## outward migration of chlorine at the Co/Si-terminated (110) surface of CoSi₂, absorbed Cl (up to 2.15 Å deep) to adsorbed, each in its lowest-energy site, 1.2 atoms/nm²
rev-vdW-DF2 results
remark: not checked against measurements; metastable, as a structure with a displaced host atom lies over 1 eV lower; a lower route may have been missed; the saddle leads to a state with a displaced host atom; not the effective barrier, as the route passes a lower minimum that would trap the atom
energy of the saddle point relative to the starting site (without zero-point energy): 0.01 eV

## inward diffusion of N at the Ni/Si-terminated NiSi(010) surface, axes b < a < c, the most weakly bound atom of an adsorbed layer of 10.4 N atoms/nm² (6 per cell), with the others left on the surface, from its most stable site up to 2.15 Å deep to that 2.15 to 4.3 Å deep
rev-vdW-DF2 results
remark: not checked against measurements; a host atom moved far off its site; metastable, as a structure with a displaced host atom lies lower; a whole plane shifted sideways, so it may depend on the slab's size; not the effective barrier, as the route passes a lower minimum that would trap the atom
energy of the saddle point relative to the starting site (without zero-point energy): 1.57 eV

## inward diffusion of C at the Si-terminated C49-TiSi2(021) surface, axes a < c < b, 1.2 C atoms/nm², from its most stable site up to 2.37 Å deep to that 2.37 to 4.73 Å deep
r2SCAN+rVV10 on rescaled rev-vdW-DF2 geometries results
remark: not checked against measurements; the real surface would probably be partly covered by its own adatoms; a lower route may have been missed; not the effective barrier, as the route passes a lower minimum that would trap the atom
energy of the saddle point relative to the starting site (without zero-point energy): 2.80 eV

## inward diffusion of B at the Al-terminated RuAl(100) surface, 1.4 B atoms/nm², from its most stable site on the surface to that up to 2.15 Å deep
r2SCAN+rVV10 on rescaled rev-vdW-DF2 geometries results
remark: not checked against measurements; not the effective barrier, as the route passes a lower minimum that would trap the atom
energy of the saddle point relative to the starting site (without zero-point energy): 0.81 eV

## outward diffusion of F at the Al-terminated γ-TiAl(110) surface, indices of the four-atom cell, the most weakly bound atom of an adsorbed layer of 10.2 F atoms/nm² (7 per cell), with the others left on the surface, from its most stable site 2.15 to 5 Å deep to that up to 2.15 Å deep
BEEF-vdW on rescaled rev-vdW-DF2 geometries results
remark: not checked against measurements; a whole plane shifted sideways, so it may depend on the slab's size; not the effective barrier, as the route passes a lower minimum that would trap the atom
energy of the saddle point relative to the starting site (without zero-point energy): 0.21 eV

## outward migration of fluorine at the Si/Ti-terminated (210) surface of TiSi, axes b < c < a, 1.0 F atoms/nm², from its most stable site 2.15 to 4.3 Å deep to that up to 2.15 Å deep
r2SCAN+rVV10 on rescaled rev-vdW-DF2 geometries results
remark: not checked against measurements; the saddle leads to a state with a displaced host atom; not the effective barrier, as the route passes a lower minimum that would trap the atom
energy of the saddle point relative to the starting site (without zero-point energy): 0.70 eV